DFT results

formula & space group & method & lowest zone-centre optic mode frequency (negative when imaginary) [cm-1] \\
\hline
LaNi$_{4}$Al$_{2}$ & I4/mmm, no. 139 & MACE-MPA-0 (machine-learned potential) & 79.45 \\
CrRu$_{2}$Rh$_{6}$ & C2/m, no. 12 & SevenNet-0 (machine-learned potential) & 69.56 \\
Pd$_{9}$InPb$_{2}$ & P$\bar{3}$m1, no. 164 & PET-OMat-S (machine-learned potential) & 56.62 \\
Ca$_{3}$Ta$_{2}$O$_{3}$Se$_{4}$ & P6$_{3}$, no. 173 & SevenNet-l3i5 (machine-learned potential) & -29.48 \\
Be2ZnSe2Te & I-4m2 & SevenNet-0 (machine-learned potential) & 75.21 \\
ordered In$_{0.5}$Ga$_{0.5}$As$_{0.25}$Sb$_{0.75}$ & R$\bar{3}$m, no. 166 & PBEsol & 38.33 \\
Sc$_{4}$AuCu$_{2}$Zn & R$\bar{3}$m, no. 166 & PBEsol & 58.64 \\
LuPt$_{2}$Al & Fm$\bar{3}$m, no. 225 & PBEsol & 69.19 \\